crystal, system, method, remark, result
α-AlF3(01-12) with one added AlF3 unit, "ligand transfer F* + Al(NMe2)3 → NMe2* + AlF(NMe2)2, which hands NMe2 to the added Al atom (originally bonded to 5 F), 1.92 nm² cell", RPBE//r2SCAN+rVV10, not checked against measurements, energy of the most strongly bound state found (relative to the separated reactants) -1.21 eV
reaction of H₃PO₄(aq) with the low-k SiOCH model cluster Si(CH₃)F₂-OSiH₃ that cleaves the Si–O bond, "1 M etchant, 3 more waters treated explicitly, associative channel", ωB97M-V/C-PCM//B3LYP-D4, this method missed its lab check; the change with temperature is unreliable, "log10 of the Eyring rate per bond in s⁻¹ (80 °C, 1 mol/L of etchant) 0.5; log10 of the Eyring rate per bond in s⁻¹ (160 °C, 1 mol/L of etchant) 0.7"
Y₃Al₅O₁₂ garnet, substitutional K impurity at the Y site (KY), DD-RSH-CAM, a further charge may be stable, highest stable charge 1 e; lowest stable charge -2 e
ordinary Si-Si bond with an additional oxygen atom close to the interface between SiO₂ and Si₀.₇₅Ge₀.₂₅(001) coherently strained to Si, "Si₀.₇₅Ge₀.₂₅ side of interface 1, d = 1.6 Å", DFT (r2SCAN), one site in one model; not checked against measurements, binding energy (positive if bound) relative to a free O atom (charge 0 before and after) 7.28 eV; binding energy (positive if bound) relative to a free O atom (Fermi level at the VBM of Si0.75Ge0.25) 7.28 eV; binding energy (positive if bound) relative to a free O atom (Fermi level at mid-gap of Si0.75Ge0.25) 7.28 eV; binding energy (positive if bound) relative to a free O atom (Fermi level at the CBM of Si0.75Ge0.25) 7.28 eV